DFT results

(100) LiMnVF6 surface (P42nm), top layer 3 F, then LiMnV, from the bulk band edges / HSE06 / ionisation energy: 7.61 eV
AgIn3P2Se2 (P-4m2), neutral phosphorus vacancy defect, phosphorus chemical potential at its upper limit / r2SCAN+rVV10 / energy of formation: 2.98 eV
Sr3Ga3SbSi2O14 (P321), aluminum atom occupying a silicon lattice site / HSE06 / trap level Et − Ev (+/0): 0.80 eV / trap depth Ec − Et (+/0): 4.71 eV / trap level Et − Ev (0/-): 1.44 eV / trap depth Ec − Et (0/-): 4.08 eV
GaAlSb2 (I-42d), iron atom occupying a gallium lattice site / r2SCAN+rVV10 with HSE06 band edges / zero-phonon line energy E_ZPL for capture of an electron by the defect with charge 0: 0.91 eV / relaxation energy E_rel (electron capture, initial charge 0): 0.07 eV / peak emission energy Eem for electron capture at charge 0 (if radiative): 0.85 eV / free-to-bound emission linewidth at room temperature (electron capture in charge state 0): 0.14 eV
Ba2DyNbO6 (Fm-3m), O vacancy / DD-RSH-CAM (remark: further charges may be stable; The perfect crystal gains by a distortion that a defect or a carrier set off in another calculation, so it is probably unstable at 0 K, and these numbers are for the undistorted form; 4f levels left out) / trap level Et − Ev (2+/+): 4.18 eV / trap depth Ec − Et (2+/+): 1.45 eV / trap level Et − Ev (+/0): 4.90 eV / trap depth Ec − Et (+/0): 0.74 eV
Cd3ZnSe4 (P-43m), lithium atom occupying a cadmium lattice site, in the growth regime where the defect forms most readily / r2SCAN+rVV10 with HSE06 band edges (remark: further charges may be stable) / defect formation enthalpy with the Fermi energy at midgap: 0.31 eV
TiTaN2 (P4/mmm), (001) surface, ending in TaN over TiN / r2SCAN / WF: 2.82 eV
MoPt2-type VPt2 (Immm), (011) surface, ending in Pt over V / r2SCAN / WF: 5.22 eV
NaCl-type PrAs, dilute V dopant / r2SCAN+rVV10 (remark: it replaces Pr; 4f moments left out) / solution enthalpy at the solid solubility limit: 1.99 eV / misfit volume ΔV: -17.8 Å³ per solute atom / magnetic moment m of the solute: 2.4 Bohr magnetons
ScAlN2 (Pmc21), neutral nitrogen vacancy defect, Wyckoff 2a, (x, y, z) = (0, 0.18, 0.56), N-rich chemical potentials / r2SCAN / formation energy before relaxation: 4.91 eV / net moment change: 1 Bohr magnetons
(01-12) 57R-SiC surface (R3m), top layer SiC (out of Si4C4), then half a layer of Si4C4, Si3C3 (out of Si4C4), Si2C2 (out of Si3C3) and Si4C4, from the bulk band edges / r2SCAN / EA: 3.60 eV [expt.: SiC (6H, P63mc): electron affinity = 3.45 eV]
BaAl4O7 (Pnma) / r2SCAN / formation energy: -3.29 eV per atom